DFT results

Within DD-r2SCAN, interstitial O in monoclinic HfO2 in P21/c (net spin 1 μB at charge -1 and 0 μB at charge -2) (remark: one charge is never the lowest (negative U); the host also self-traps holes; such values missed their lab check) is found to have an E_em for hole capture at q = -2 (vertical, if radiative) of 0.95 eV and a vertical optical ionization energy, hole to the valence band, initial charge state -1 of 4.55 eV.